First-principles data

freestanding (011)-oriented HfO2 thin film 8 cation layers thick, cut from the ferroelectric orthorhombic Pca2_1 phase, polar axis c, at +1.5% biaxial strain, with 1 × (OH⁻ added on the positive face and H⁺ added on the negative face) per 38 Å² cell | r²SCAN+rVV10 (remark: not checked against measurements) | change from the bulk in the spacing between cation layers 1 and 2 (counted from the polarization's positive face) -23.0 % | change from the bulk in the spacing between cation layers 2 and 3 (counted from the polarization's positive face) 11.5 % | change from the bulk in the spacing between cation layers 3 and 4 (counted from the polarization's positive face) -3.6 % | change from the bulk in the spacing between cation layers 4 and 5 (counted from the polarization's positive face) 3.0 % | change from the bulk in the spacing between cation layers 5 and 6 (counted from the polarization's positive face) -2.9 % | change from the bulk in the spacing between cation layers 6 and 7 (counted from the polarization's positive face) 5.7 %
elementary step cyclo[C(CHCH)CCCHCH]* → cyclo[C(CHC)CCCHCH]* + H* on the Ru(10-15) surface | rev-vdW-DF2 | C-H distance in the transition state (breaking bond) 1.69 Å | magnitude of the transition state's imaginary frequency (rigid slab) 815 cm-1 | net Bader charge on the adsorbate in the transition state -1.33 e | zero-point correction to the forward barrier -0.13 eV